r2SCAN predicts that NbVPt6 (P4/mmm) has a mean Bader basin volume (Nb) of 11.5 Å³, a mean Bader basin volume (V) of 9.6 Å³ and a mean Bader basin volume (Pt) of 16.9 Å³.
r2SCAN predicts that Hf3Ni2Pd2As4 (Pm) has a mean Bader basin volume (Hf) of 13.6 Å³, a mean Bader basin volume (Ni) of 13.1 Å³, a mean Bader basin volume (Pd) of 18.6 Å³ and a mean Bader basin volume (As) of 20.7 Å³.
r2SCAN predicts that LaCoAl (P21/c) has a mean Bader basin volume (La) of 23.5 Å³, a mean Bader basin volume (Co) of 24.6 Å³ and a mean Bader basin volume (Al) of 15.1 Å³.
r2SCAN gives V6Cr5Rh (Immm) a mean Bader basin volume (V) of 11.1 Å³, a mean Bader basin volume (Cr) of 13.6 Å³ and a mean Bader basin volume (Rh) of 19.5 Å³.
r2SCAN predicts that Cr3RuN (Pm-3m) has a mean Bader basin volume (Cr) of 10.1 Å³, a mean Bader basin volume (Ru) of 19.8 Å³ and a mean Bader basin volume (N) of 8.9 Å³.
r2SCAN gives LiP5 (Pna21) a mean Bader basin volume (Li) of 4.1 Å³ and a mean Bader basin volume (P) of 22.3 Å³.
r²SCAN+rVV10 predicts that In7Sn2Bi3 (P2/m) has a mean Bader basin volume (In) of 26.3 Å³, a mean Bader basin volume (Sn) of 28.7 Å³ and a mean Bader basin volume (Bi) of 31.3 Å³.
r²SCAN+rVV10 gives sulvanite Cu3NbTe4 (P-43m) a mean Bader basin volume (Cu) of 16.0 Å³, a mean Bader basin volume (Nb) of 15.8 Å³ and a mean Bader basin volume (Te) of 35.5 Å³.